Calculated properties

Task: estimate the r2SCAN result for TiMn<sub>5</sub>Al<sub>4</sub> in P4/mmm.
Answer: magnetisation 1.18 T and spin polarisation at Fermi level -18 %